Computed values

formula  space group  functional  remark  total magnetic moment per atom [μB per atom]
MnCrF7  P21/c  r²SCAN+U+rVV10  the magnetic order is undecided  0.00